Simulation summary

PET-MAD-S 1.6 (machine-learned potential) run on Ta2Nb3C5 (space group P-6m2) finished: c44 = 23.90 GPa